Simulation summary

SevenNet-l3i5 (machine-learned potential) predicts that Ir$_{6}$Al$_{5}$Si [Cmmm, No. 65] has a lowest optical phonon at the zone centre (negative if imaginary) of 34.41 cm⁻¹.

MEAM (force field) predicts that Fe$_{5}$Co$_{4}$Ni [P4/m, No. 83] has a lowest optical phonon at the zone centre (negative if imaginary) of 114.1 cm⁻¹.

SevenNet-l3i5 (machine-learned potential) gives Pd$_{5}$Si [C2/m, No. 12] a lowest optical phonon at the zone centre (negative if imaginary) of 45.44 cm⁻¹.

SevenNet-0 (machine-learned potential) predicts that Ta$_{4}$FeIr$_{3}$ [I4/mmm, No. 139] has a lowest optical phonon at the zone centre (negative if imaginary) of -62.08 cm⁻¹.

PET-OMat-S (machine-learned potential) predicts that Hf$_{5}$Ni$_{3}$ [P4/mmm, No. 123] has a lowest optical phonon at the zone centre (negative if imaginary) of 40.71 cm⁻¹.

PET-OMat-S (machine-learned potential) gives Sc$_{2}$Ru$_{3}$Co [R-3m, No. 166] a lowest optical phonon at the zone centre (negative if imaginary) of 107.5 cm⁻¹.

PET-OMat-S (machine-learned potential) gives Pb$_{4}$CdS$_{3}$Se$_{2}$ [I4mm, No. 107] a lowest optical phonon at the zone centre (negative if imaginary) of -28.82 cm⁻¹.

PET-OMat-S (machine-learned potential) predicts that Na3PuO4 [Fmmm] (+3.6% biaxial strain in the (001) plane) has a lowest optical phonon at the zone centre (negative if imaginary) of 29.62 cm⁻¹.

PBEsol gives NbCo$_{3}$Ti$_{2}$ [P4/mmm, No. 123] a lowest optical phonon at the zone centre (negative if imaginary) of 103.0 cm⁻¹.

SevenNet-l3i5 (machine-learned potential) predicts that MgGeH$_{6}$ [R-3, No. 148] has a lowest optical phonon at the zone centre (negative if imaginary) of 222.0 cm⁻¹.

PBEsol gives Mo2P [I4/mcm] a lowest optical phonon at the zone centre (negative if imaginary) of 142.2 cm⁻¹.

PBEsol gives Sc3Te2Se2 [C2/m] a lowest optical phonon at the zone centre (negative if imaginary) of 71.35 cm⁻¹.